Within r2SCAN meta-GGA, Zr₆Ru₅Al₇ [P6₃/mcm] is found to have a real part of the dielectric function at 633 nm of -0.47 and an imaginary relative permittivity (2nk) at 633 nm of 24.
BaAu6Zn12 [R-3m] was studied in r2SCAN meta-GGA, where its real part of the dielectric function at 633 nm equals -13 and its imaginary relative permittivity (2nk) at 633 nm equals 24.
Ca2Rh2As [C2/c] was studied in r2SCAN meta-GGA, where its real part of the dielectric function at 633 nm equals -0.89 and its imaginary relative permittivity (2nk) at 633 nm equals 17.
Within r2SCAN meta-GGA, Sc₃Cu₄Ge₂Si₂ [Immm] is found to have a real part of the dielectric function at 633 nm of 8.2 and an imaginary relative permittivity (2nk) at 633 nm of 22.